DFT results

r²SCAN gives YCoSi (space group P4/nmm) a magnetization M of 0.09 μB per atom. HSE predicts that BaPdSn (space group P63/mmc) has a theoretical band gap of 0.00 eV.